Calculated properties

| formula | symmetry | theory | static dielectric constant |
|---|---|---|---|
| MgCN₂ | R3̄m, No. 166 | r²SCAN | 8.1 |
| BaSi2-type BaGe₂ | - | r²SCAN | 18.7 |